crystal  space group  system  theory  remark  result
β-gallia  -  F at the O position paired with Ca at the Ga position, charge +1, spin 1/2, on the O site with 3 Ga at a mean 1.91 Å and the Ga site with 6 O at a mean 2.00 Å, about C1 symmetry, nucleus: O with 3 Ga at 1.86 to 1.95 Å, 2.78 Å from the atom with the most spin  r2SCAN on HSE06 geometries  in a test radical the isotropic part was over 25% off the all-electron value  ¹⁷O isotropic hyperfine coupling constant -8.48 MHz; ¹⁷O dipolar hyperfine coupling T (A∥ = a_iso + 2T) -9.79 MHz
amorphous In-Ga oxide (In:Ga = 1:5)  -  O atom (bonded to 3 Ga; 2.02 Å from the defect) at an O vacancy (charge 0; the missing O was bonded to 3 Ga; nearest metals Ga at 1.5 Å, Ga at 1.6 Å, Ga at 2.1 Å, Ga at 3.3 Å and Ga at 3.4 Å)  HSE06 on r2SCAN geometries  such values missed their lab check; a learned potential made the glass  ¹⁷O quadrupolar coupling constant C_Q -6.65 MHz
monoclinic hafnium dioxide  P21/c  Y at the Hf position paired with Nb at the Hf position, charge -1, spin 1/2, about C1 symmetry, nucleus: O with 3 Hf at 2.10 to 2.28 Å and 1 Nb at 2.22 Å, 2.22 Å from the atom with the most spin  PBEsol on HSE06 geometries  the sign means little, as η is near 1  ¹⁷O nuclear quadrupole coupling e²Qq/h 1.00 MHz
(OH + H)/Si(100)-(2×1) (one pair per dimer, all OH on one side of the row)  -  C atom (in C12H31MoN4; bonded to N and 3 C; one of 2 alike) of reacted Mo(NtBu)2(NMe2)2 (turned into C12H31MoN4 (with H from the slab, on O)), coverage 0.42 per nm²  PBEsol ΔSCF on r2SCAN+rVV10 geometries  not checked against measurements; the surface is metastable, as it has a lower form; other products may be lower  core-level C 1s binding-energy shift (relative to C bonded to N and 3 C in gaseous Mo(NtBu)2(NMe2)2) -0.28 eV
reaction CoCp(CO)2* → CoCp(CO)* + CO* on Si-terminated CoSi2(111) precovered with 6.1 I per nm²  -  1.49 nm² cell  harmonic transition-state theory on optB88-vdW//rev-vdW-DF2  the same calculation in rev-vdW-DF2 missed its lab check on clean surfaces' barriers; the layer rearranges into a higher form than its reference, and a lower one may exist; the search may have missed a lower arrangement of the layer; may be too fast, as any rise to the separated fragments isn't counted  log10(k_1/s⁻¹), forward step, T = 200 °C -8.8; log10(k_1/s⁻¹), forward step, T = 300 °C -5.6; log10(k_1/s⁻¹), forward step, T = 400 °C -3.3; common logarithm of the reaction probability per surface collision from the gas phase at 300 °C, layer blocking not included -17.0
P-4m2 InAlP2 doped with 6.8×10^20 cm^-3 O on P sites (3.12% substitution)  -  ordered alloy, periodic array of neutral dopants, at the undoped r2SCAN lattice, no spin-orbit coupling  LAK on r2SCAN geometries  not checked against measurements  M_tot per dopant 1 μB; magnetisation projected onto the O atom 0.09 μB; spin moment on the atoms adjacent to O 0.27 μB
three-coordinated Ge defect (2 × Ge, 1 × O neighbors) near the interface of Ge(001) with GeO2  -  0.9 Å into the Ge from interface 1, total charge 0, reaction: among the atoms of Ge-H + HCl, a step that breaks Ge-H and O-H and forms Ge-Cl and H-H  RPBE  one path at one site in one model; a more direct path may be much lower; the products have a lower arrangement; not checked against measurements  activation energy of the reverse reaction 0.19 eV
the third transition state in the aqueous cleavage of the Si-O bond of Si(CH3)2(OH)-OSi(OH)3 (a cluster model of a low-k organosilicate) by HF with H3PO4  -  3 further explicit waters, etchant at 1 mol/L, its parts already together, associative path; at this point: Si-O breaks and H transfer  ωB97M-V/SMD//B3LYP-D4  -  Wiberg index of the scissile Si–O bond to the leaving group 0.33; central Si atomic charge (IAO) 1.69 e; leaving-oxygen IAO charge -0.95 e
amorphous Ga-Zn oxide (Ga:Zn = 1:5)  -  O atom (neighbours Zn at 1.93 Å (which has 4 O), Zn at 1.94 Å (4 O), Zn at 1.96 Å (4 O), Zn at 2.06 Å (5 O); 3.55 Å from the defect) at an O vacancy (charge 0; the missing O was bonded to 4 Zn; nearest metals Zn at 1.5 Å, Zn at 1.6 Å, Zn at 2.3 Å, Zn at 2.4 Å and Zn at 3.6 Å), 1 eV broadening, energy scale calibrated to ZnO's measured peak  LAK with a full core hole on r2SCAN geometries  such values missed their lab check; a learned potential made the glass  X-ray absorption onset E_onset at the O K edge (0.25 Mb criterion) 531.87 eV; centroid energy of the O K-edge absorption spectrum between 528 and 548 eV 538.75 eV; E_peak (O K-edge XAS, peak 1 of 4) 534.7 eV; position of the 2nd of 4 oxygen K-edge absorption peaks 536.8 eV; position of the 3rd of 4 oxygen K-edge X-ray absorption peaks 538.4 eV; O K-edge XAS peak position (4th of 4 peaks) 544.6 eV
cubic IrAl  Pm-3m  Ta at the Ir position  PBEsol on r2SCAN geometries  -  Ta site moment, m(Ta) 0 μB
amorphous In-Ga-Zn oxide (In:Ga:Zn = 2:1:1)  -  O atom (bonded to 3 In and 1 Zn; 3.78 Å from the defect) at an O vacancy holding one H (charge -1; as H on metal; the missing O was bonded to 2 In and 1 Ga; nearest metals In at 2.0 Å, In at 2.1 Å, Ga at 2.1 Å, Zn at 2.7 Å and Zn at 3.2 Å)  HSE06 on r2SCAN geometries  such values missed their lab check; a learned potential made the glass; it may ionize in a larger cell; metals trap two of the electrons, and in HSE06 such forms are almost never as stable as charge +1  ¹⁷O quadrupolar coupling constant C_Q -2.20 MHz
bare AlN(10-10)  -  ordered monolayer of the sulfonic acid C18H38O3S (R-SO3H → RSO3* + H*, R = octadecyl, H* on a surface anion), 4.32 molecules per nm², 2 per cell  rev-vdW-DF2  not checked against measurements  monolayer formation energy per molecule from the uncoated substrate and the vapor (negative values favorable) -5.77 eV; area-normalized reaction energy with respect to the uncoated substrate and the vapor (negative values favorable) -24.9 eV/nm²
bare Pd(111) surface  -  ordered monolayer of the amine C12H27N (R-NH2 → RNH2*, R = dodecyl)  rev-vdW-DF2  not checked against measurements; r2SCAN+rVV10's magnetism here may be an artefact; a small difference, which magnifies errors  ΔE_rxn per additional molecule for a coverage change from 3.81 to 4.36 nm⁻² (exothermic if negative) -0.9 eV; ΔE_rxn per additional molecule for a coverage change from 4.36 to 5.09 nm⁻² (exothermic if negative) -1.0 eV
Sn substituting for Au at the Σ7 (321)[-111] symmetric tilt grain boundary in fcc Au  -  one Sn atom per 0.32 nm² of boundary, pulled along its normal at 0 K with the lateral lattice held, 44-site bicrystal 5.1 Å across at its narrowest with boundaries 12 Å apart, strain counted from the clean bicrystal's length, tension positive  r²SCAN  -  normal traction at 15% strain 6.2 GPa; normal traction at 18% strain 6.6 GPa; normal traction at 21% strain 6.7 GPa; normal traction at 24% strain 6.6 GPa
(2×1)-reconstructed Ge(100) surface with each dimer capped by one SH and one H and all SH on the same side of the row  -  those unreacted S-H bonds that were held in place (2 per cell) around the step S-H* + MoO2Cl2 → S-MoO2Cl* + HCl, 1.3 nm² cell  finite-field PBEsol  not checked against measurements; the product may have lower forms; each bond is taken as a local mode  total IR intensity of their stretching modes after the reaction step (electric field normal to the surface) 0.0 km/mol
unsupported ultrathin film of rutile-phase TiO2 (P42/mnm) consisting of 6 cation planes parallel to (110)  -  2×1 cell, bare, doped with 2 Dy for Ti and 1 O vacancy per 38 Å² cell, dopants in the middle layers  one-shot HSE06 on r2SCAN+rVV10 orbitals and geometries  not checked against measurements  solution energy (taking up bixbyite Dy2O3 and giving off rutile TiO2) 0.698 eV per Dy